- N diffusion along the Σ3 (110) twist grain boundary in bcc Mo: GGA-PBEsol (remark: the same calculation in r2SCAN missed its lab check) relative energy of substitutional N, referenced to the most stable N state there 1.71 eV, energy penalty for interstitial occupancy by N relative to its most stable state there 0.00 eV
- diffusion of N along the (20-21)[1-210] symmetric tilt GB in hcp Ru: r²SCAN (remark: this method missed its lab check) relative energy of substitutional N, referenced to the most stable N state there 1.53 eV, energy penalty for interstitial occupancy by N relative to its most stable state there 0.00 eV
- N diffusion along the coincidence interface of Ru(0001) with Si-terminated 3C-SiC(111), matched at 4:3 surface cells, rotated by 30°, SiC strained by 1.4% and 1.4%: GGA-PBEsol (remark: the same calculation in r2SCAN missed its lab check; an idealized interface) relative energy of substitutional N, referenced to the most stable N state there 1.63 eV, energy penalty for interstitial occupancy by N relative to its most stable state there 0.00 eV
- interphase-boundary diffusion of N along coincidence-matched Cu(111)/O-terminated α-quartz SiO2(0001), matched at 4:1 surface cells, rotated by 0°, SiO2 strained by 2.8% and 2.8%: GGA-PBEsol (remark: the same calculation in r2SCAN missed its lab check; an idealized interface) relative energy of substitutional N, referenced to the most stable N state there 0.00 eV